Simulation summary

methylated amorphous SiO2 (a model of SiOCH), with 2.8 Si-CH3 and 1.4 OH per nm², reaction Ru(tmm)(CO)3 → Ru(tmm)(CO)2* + CO (Ru(tmm)(CO)3 = tricarbonyl(trimethylenemethane)ruthenium) at a full inhibitor layer of (dimethylamino)dimethyl(octyl)silane (bound by SiMe2(nOct)(NMe2) + H* → SiC10H23* + C2H7N; 0.7 per nm²), 1.45 nm² cell, gas at 10 Pa by transition-state theory on rev-vdW-DF2//r2SCAN+rVV10 (remark: not checked against measurements; one patch of a glass that a learned potential made; the slab may have a lower form; with estimated vibrations) => activation energy for reaction out of the adsorbed state from the Arrhenius equation at 250 °C 2.01 eV, log10 of the first-order rate constant for reaction of the adsorbed species, in s⁻¹, at 250 °C -6.3, log10(k_−1/s⁻¹) for the reverse step at 250 °C 9.7, Arrhenius activation energy for desorption of the gaseous product at 250 °C 0.16 eV, decadic logarithm of the rate constant for release of the gaseous product from the surface in s⁻¹ at 250 °C 12.4, base-10 logarithm of the reactive sticking coefficient, 250 °C -20.2
[Hf(C<sub>3</sub>H<sub>6</sub>NO<sub>2</sub>)(OH)<sub>3</sub>(H<sub>2</sub>O)] dissolved in water, distorted octahedral, singlet, ligand bound by 1 amine N and 1 carboxyl O; ligand, in any protonation state: β-alaninate by ωB97M-V/SMD//B3LYP-D4 with no outer waters => WBI of the Hf–O bond to the ligand's carboxyl group 0.52, Wiberg index of the hafnium–amine nitrogen bond 0.33, smallest Hf–O(hydroxide) Wiberg bond index (WBI) 0.82, WBI_max(Hf–OH) 0.87, Hf–O(H2O) WBI 0.28
amorphous InGaZnO<sub>4</sub> with a low mass density of 5.24 g cm⁻³, Ga atom (bonded to 4 O at 1.82 to 1.87 Å) (the 2nd highest in coupling of 3 such), quenched structure 4, no defects by HSE06 on r2SCAN geometries (remark: such values missed their lab check; a learned potential made the glass) => ⁷¹Ga quadrupole coupling C_Q (eQV_zz/h) 14.4 MHz
two-atom system of uncharged S and Zn in free space, putative electronic ground state by scalar-relativistic r2SCAN => highest occupied molecular orbital energy at a separation of 1.8 Å -6.04 eV, highest occupied molecular orbital energy at a separation of 2 Å -5.79 eV
amorphous InGaZnO_x (In/Ga/Zn molar ratio 4/2/3), O atom (bonded to 3 In and 1 Zn; 3.10 Å from the defect) at an O vacancy (charge +2; the missing O was bonded to 2 In, 1 Ga and 1 Zn; nearest metals In at 2.0 Å, Zn at 2.3 Å, Ga at 2.3 Å, In at 2.7 Å and In at 3.4 Å) by DFT (r2SCAN) (remark: not checked against measurements; a learned potential made the glass; the structure isn't a minimum in HSE06; without the cell's charged background, about 0.2 eV higher per unit of positive charge; with the core hole its sign may differ) => initial-state ΔBE(O 1s) vs. the O mean in the defect-free film 0.50 eV, change in the atom's initial-state O 1s binding energy on introducing the defect -0.01 eV
Si(100)-2×1:H, with a single H on every dimer atom, reaction Si-H* + Hf(NEtMe)4 → Si-Hf(NEtMe)3* + HNEtMe (Hf(NEtMe)4 = tetrakis(ethylmethylamido)hafnium), lateral cell area: 1.18 nm² by optB88-vdW//r2SCAN+rVV10 (remark: not checked against measurements) => ΔE<sub>rxn</sub> (separated reactants → adsorbed products) -0.68 eV, reaction energy from the separated reactants to the separated products -0.35 eV, gaseous product desorption energy 0.33 eV
CCHC/Ru(10-11) by optB88-vdW//rev-vdW-DF2 (remark: the same calculation in rev-vdW-DF2 missed its lab check) => ΔE<sub>f</sub> [CH<sub>4</sub>(g)/H<sub>2</sub>(g) reference] 3.08 eV
4-atom Au cluster on the bare, p(2×2)-reconstructed Ge(100) surface with buckled dimers, non-reacted adsorption configuration by DFT (PBEsol) (remark: the same calculation in r2SCAN+rVV10 missed its lab check; rests on an intact structure that is metastable against reacting with the surface; the flat form isn't level) => energy of the heaped or upright form less the flat-lying form 0.59 eV
bare Mo(110) substrate, ordered monolayer of the phosphonic acid C8H19O3P (R-PO(OH)2 → RPO3H* + ½ H2, R = octyl) by rev-vdW-DF2 (remark: not checked against measurements; a small difference, which magnifies errors) => reaction energy per additional molecule as coverage goes from 3.58 to 4.09 nm⁻² (negative if favourable) -3.8 eV, reaction energy per additional molecule as coverage goes from 4.09 to 4.77 nm⁻² (negative if favourable) -4.0 eV
C15b AuBe<sub>5</sub>, geometry optimized at the r²SCAN level by r2SCAN + SOC + Boltzmann transport with a constant mean free path (remark: the same calculation in r2SCAN missed its lab check) => n<sub>H</sub>(295 K) from the magnitude of the mean Hall coefficient 4.78 ×10²² cm⁻³, ratio of Hall mobility to mean free path (in nm) at 295 K 0.970 cm² V⁻¹ s⁻¹
free-standing HfO<sub>2</sub> slab (parent phase: monoclinic P21/c, orientation: (-101), cation layers: 8), 1 O adsorbed as peroxide per 35 Å² cell on each surface by LDA on r2SCAN+rVV10 geometries (remark: not checked against measurements) => surface energy per unit area (mean of both faces, relative to the crystal and free O2 at 0 K) 1.62 J/m2, energy measured from the monoclinic (P21/c) bulk and a reservoir of free O<sub>2</sub> at 0 K 438.3 meV per cation, E<sub>ads</sub> per O bound as peroxide (vs. bare film + O<sub>2</sub>, negative if favorable) -0.203 eV, abs(E<sub>vac</sub>(top face) − E<sub>vac</sub>(bottom face)) 0.00 eV
gaseous Ir(CO)4 by ωB97X-D3(BJ) => dipole moment 0.00 D